crystal, symmetry, system, method, remark, result
InGaZnO4 (indium gallium zinc oxide), "P2/m, no. 10", "P-on-O substitution (P_O), S = 1/2 center in charge state +2 on the O site (2 Ga + 2 Zn, d_avg = 2.03 Å), symmetry close to C1, host with ordered rows of Ga and Zn", PBEsol on HSE06 geometries, this charge is never the stable one, total spin-up minus spin-down population of the Ga atoms 0.05 electrons; total spin-up minus spin-down population of the In atoms 0.01 electrons; total spin-up minus spin-down population of the O atoms 0.38 electrons; total spin-up minus spin-down population of the P atoms 0.43 electrons; total spin-up minus spin-down population of the Zn atoms 0.13 electrons
wurtzite GaN, P63mc, "Li on Ga's site, charge 0, spin 1, about Cs symmetry", DD-PBE0 on HSE06 geometries, -, total spin-up minus spin-down population of the Ga atoms -0.03 electrons; total spin-up minus spin-down population of the Li atoms 0.05 electrons; total spin-up minus spin-down population of the N atoms 1.98 electrons